Computed values

| crystal | space group | system | theory | remark | result |
|---|---|---|---|---|---|
| MgBe2N2 | P-3m1 | +1% uniaxial strain along [0001] | PBE0 | - | calculated band gap 6.04 eV |
| RhIrAgCu | P3m1, no. 156 | - | r2SCAN | - | volume 14.3 Å³ per atom |
| molybdenum diphosphide | P6/mmm, no. 191 | - | PBE | - | density of states within about 0.2 eV of the Fermi level 0.640 states/eV per atom; mean Fermi velocity 5.552 10⁵ m/s |
| NbRu2 | I4/mmm, no. 139 | - | PBEsol | - | resistivity times mean free path, ρλ (mean over directions) 8.281 10⁻¹⁶ Ω m²; resistivity times mean free path, ρλ (in the basal plane) 6.755 10⁻¹⁶ Ω m²; resistivity times mean free path, ρλ (along c) 15.11 10⁻¹⁶ Ω m²; Poisson's ratio (Hill average) 0.372; longitudinal speed of sound in a polycrystal 5.768 km/s; transverse speed of sound in a polycrystal 2.605 km/s |
| AlBP2 | P3m1, no. 156 | -1% biaxial strain parallel to (11-20) | r2SCAN | - | hole mass (harmonic mean over directions) 0.416 m_e |
| RuO2 | P42/mnm | - | PBEsol | - | density of states within about 0.4 eV of the Fermi level 0.688 states/eV per atom; shear modulus (Hill average) 97.16 GPa; Young's modulus (Hill average) 261.7 GPa; elastic constant C11 313.6 GPa; elastic constant C12 270.1 GPa; elastic constant C13 216.8 GPa |
| TaIrCo2 | P4/mmm, no. 123 | - | r2SCAN | without LO-TO splitting | top optical phonon 246 cm⁻¹ |
| Cu | Fm-3m | -1.6% biaxial strain in the (001) plane | GFN1-xTB (tight binding) | - | energy relative to the unstrained cell 1.637 meV/atom; mean in-plane stress, positive in tension -1.192 GPa |